Computed values

Crystal, Space group, System, Functional, Remark, Result
defect chalcopyrite CdAl2Te4, I-4, "Cd on Al's site, site 2c at 0 0.5 0.25, in the growth that favours it most", r²SCAN+rVV10 with HSE06 band edges, further charges may be stable, formation energy with Fermi level in mid gap 0.06 eV
Sr₃YCoO₆, "R3̄c, rhombohedral", "(112̄0) slab, top layer 2 Sr, then 2 O", r²SCAN+U, -, outer atoms move out from slab middle (Sr) -0.19 Å
BaGa₂Ge₂O₈, "P2₁/c, monoclinic", "vacant barium site, under the most favorable growth conditions for the defect", r²SCAN with HSE06 band edges, -, formation energy with Fermi level at valence band top (charge +1) 4.89 eV; formation energy with Fermi level at valence band top (charge -1) 6.72 eV; formation energy with Fermi level at valence band top (charge -2) 9.01 eV
ZrSi₂O₆, "C2/c, monoclinic", silicon-on-zirconium antisite defect, DD-RSH-CAM, -, transition level above valence band (+2/+1) 0.90 eV; transition level below conduction band (+2/+1) 8.28 eV; transition level above valence band (+1/0) 2.20 eV; transition level below conduction band (+1/0) 6.98 eV